DFT results

With r2SCAN+SOC, we obtain for NbMo<sub>3</sub> (Immm) (pressure: 8 GPa) a density of electronic states g(E) within roughly 0.2 eV on either side of the Fermi level of 0.469 states/eV per atom and a mean magnitude of the group velocity on the Fermi surface of 7.750 10⁵ m/s.